DFT results

hexagonal TiCo6Ge6 in P6/mmm, -1.5% strain applied along the [0001] axis
functional: r²SCAN
volume: 12.5 Å³/atom

tetragonal CS2 in P4_2/mnm, P = 1.5 GPa
functional: rVV10
volume: 22.7 Å³/atom

hexagonal Ca3Cu3As2Sb in P-62m
functional: HSEsol
calculated smallest direct gap: 0.257 eV

tetragonal Cu8Al in I4/mmm
functional: r²SCAN
density of states within about 0.2 eV of the Fermi level: 0.313 states/eV per atom
shear modulus (Hill average): 54.19 GPa
Young's modulus (Hill average): 145.8 GPa
elastic constant C11: 261.4 GPa
elastic constant C12: 74.49 GPa
elastic constant C13: 138.8 GPa

orthorhombic Na2CdBr4 in Cmmm, -1.5% strain applied along the [001] axis
functional: r²SCAN
mean electron mass: 0.39 m_e

1:2 ordered perovskite Ba3NiNb2O9, -0.75% strain applied along the [11-20] axis
functional: HSE06
calculated band gap: 4.24 eV

tetragonal Mn6SiGeC2 in I-42m, ε_biax = +1% in the (001) plane
functional: PBEsol
remark: doubtful
volume: 10.6 Å³/atom

CoPdNi4 in Pm
functional: PBEsol
calculated band gap: 0.00 eV

monoclinic HfAsO4F in C2/m
functional: PBEsol
remark: doubtful
mean electron mass: 0.84 m_e

trigonal Ni2CuIn2 in P3m1
functional: r²SCAN
lattice constant a: 4.240 Å
lattice constant c: 5.080 Å
density: 8.621 g/cm³
mean distance to the nearest neighbour: 2.487 Å

Mo2AuSe4 in Fd-3m
functional: PBEsol+DMFT
remark: not the ground state
largest lasting moment of a d shell in the paramagnet: 2.144 μB
largest instantaneous moment of a d shell: 2.635 μB

ZrCu4Cd in F-43m, on the lattice of ZrCu4Zn
functional: LDA
density of states within about 0.2 eV of the Fermi level: 0.199 states/eV per atom